Calculated properties

tetragonal Hf3NbCu4 (space group P4/mmm) was studied in MACE-MPA-0 (machine-learned potential), where its bulk modulus B_0 equals 126 GPa.

Within HSE06, trigonal Ba2SnTe3 (space group P-3m1) is found to have a bulk modulus B_0 of 32 GPa.

Within PBEsol, tetragonal RuNi2AlC (space group P4/mmm) is found to have a bulk modulus B_0 of 242 GPa.

Hf3Pd5 (space group P4/mmm) was studied in PBEsol, where its bulk modulus B_0 equals 179 GPa.

Within PET-OMat-S (machine-learned potential), tetragonal Sr4SbAsBr2 (space group I-4m2) is found to have a bulk modulus B_0 of 24 GPa.

Within PBEsol, Zr5IrGa2 (space group I4/mmm) is found to have a bulk modulus B_0 of 130 GPa.

Within r2SCAN, trigonal Co3In2 (space group P-3m1) is found to have a bulk modulus B_0 of 111 GPa.

tetragonal Ti2NbAl (space group P4/mmm) was studied in MACE-MPA-0 (machine-learned potential), where its bulk modulus B_0 equals 122 GPa.

Within PET-MAD-S 1.6 (machine-learned potential), monoclinic C4H7BrClNS2 (space group Cc) is found to have a bulk modulus B_0 of 7 GPa.

tetragonal CsMg2Cd2As3 (space group P4mm) was studied in HSE06, where its bulk modulus B_0 equals 28 GPa.

orthorhombic Y4PtTe3 (space group Cmmm) was studied in SevenNet-l3i5 (machine-learned potential), where its bulk modulus B_0 equals 52 GPa.

Within MACE-MPA-0 (machine-learned potential), orthorhombic ScTa3B4 (space group Pmm2) is found to have a bulk modulus B_0 of 247 GPa.

trigonal PoAsBr (space group P3m1) was studied in vdW-DF-cx, where its bulk modulus B_0 equals 45 GPa.

Within PBEsol, orthorhombic Ta2RhPt (space group Cmmm) is found to have a bulk modulus B_0 of 265 GPa.

tetragonal Ta4Re (space group I4/m) was studied in PET-OMat-S (machine-learned potential), where its bulk modulus B_0 equals 215 GPa.

tetragonal Fe5PtPd3Ni (space group P4mm) was studied in SevenNet-l3i5 (machine-learned potential), where its bulk modulus B_0 equals 132 GPa.